CdHgS2 in P-4m2, +2% uniaxial strain along [110] | PBEsol | calculated smallest direct gap 0.152 eV
indium in Pm-3m, at 1 GPa | r²SCAN | calculated energy gap 0.0 eV; vs measured: In (I4/mmm) at ambient pressure: band gap = 0 eV (a metal, no gap)
PbBi2TiO6 in R3, +2% biaxial strain in the (0001) plane | LDA+U | average volume per atom 15 Å3/atom
PbGeO4 in Cmmm | SevenNet-0+D3(BJ) (machine-learned potential) | ΔH_f -1.2 eV atom⁻¹
MgZn3O4 in Cm, +2.4% biaxial strain in the (100) plane | PBE (remark: doubtful: it includes the strain energy of another functional's geometry) | strain-induced change in total energy -1.825 meV atom⁻¹
Sc4GaN5 in C2/m | r²SCAN | hole eff. mass (directional harmonic avg.) 0.459 m0
LiTaN2 in R-3m | TPSS (remark: doubtful: it includes the strain energy of another functional's geometry) | ΔH_f -0.9 eV atom⁻¹
Ti5Mo2C3N4 in Cm, -1.5% biaxial strain in the (001) plane | MACE-MPA-0 (machine-learned potential) | average volume per atom 10 Å3/atom
HgZnSeTe in R3m | PET-MAD-S 1.6+D3(BJ) (machine-learned potential) (remark: without LO-TO splitting) | ω_max(Γ) 180 cm^-1
Ti3Se2O4 in C2, +3% biaxial strain in the (001) plane | PBE0 | calculated smallest direct gap 3.024 eV
BaPbTi2O6 in Fm-3m | BLYP (remark: doubtful) | hole eff. mass (directional harmonic avg.) 1.415 m0
Ti2GeSi3 in P2/c | r²SCAN | a-axis lattice constant 4.837 Å | lattice parameter b 8.326 Å | cell length c 4.932 Å | ρ 4.842 g/cm³ | avg. NN distance r_NN 2.554 Å | β angle of the conventional unit cell 119.3 deg
BiSb3S3Te3 in R3m | LDA (remark: doubtful: the gap is so narrow that the bands may be inverted) | CBM effective mass 0.25 m0
MoReS4 in R3m | WC (remark: doubtful: the average over energy may be far from the value at the Fermi level itself, and can even change the other way) | DOS near E_F (about ±0.2 eV) 0.668 states/eV per atom
MgPb in Pmma, +1.5% biaxial strain in the (001) plane | PBEsol | Fermi velocity averaged over the Fermi surface 11.20 10⁵ m/s | mean biaxial stress (tension positive) 1.067 GPa
LaBiFe2O6 in R3, -4.5% biaxial strain in the (11-20) plane | PBE | average volume per atom 12 Å3/atom